Calculated properties

1. wurtzite AlN (P63mc), C on N's site next to Hf on Al's site, charge -1, spin 1/2, about Cs symmetry: DD-PBE0 on HSE06 geometries total net spin on aluminum atoms 0.40 electrons, total net spin on carbon atoms 0.02 electrons, total net spin on hafnium atoms 0.28 electrons, total net spin on nitrogen atoms 0.31 electrons